A surface Si atom (bonded to 3 O, and to O of the adsorbate; 1.9 Å below the adsorbate-free surface's top heavy atom) beside reacted CF3COOH (inserted into a surface Si-N bond) on a-Si2N2O carrying 1.7 NH2, 3.4 OH and 3.4 NH groups per square nanometre (coverage 0.85 per nm²) was studied in r²SCAN+rVV10 (remark: one small patch, and a learned potential made the glass; the surface is metastable, as it has a lower form; other products may be lower), where its d_min(Si–O) equals 1.60 angstrom, its max. Si-O bond distance equals 1.63 angstrom and its silicon–oxygen bond distance to the adsorbate equals 1.64 angstrom.

Within r²SCAN+rVV10, a surface Si atom (bonded to 3 O, and to C of the adsorbate; 2.3 Å below the adsorbate-free surface's top heavy atom) beside reacted GaMe3 (split into C2H6ClGa (with Cl from the slab, with no bond to the surface) and CH3 (on Si)) on α-cristobalite SiO2(101) slab with a surface Cl density of 4.9 atoms/nm² (coverage 0.61 per nm²) (remark: other products may be lower) is found to have a d_min(Si–O) of 1.63 angstrom, a max. Si-O bond distance of 1.64 angstrom and a silicon–carbon bond distance to the adsorbate of 1.83 angstrom.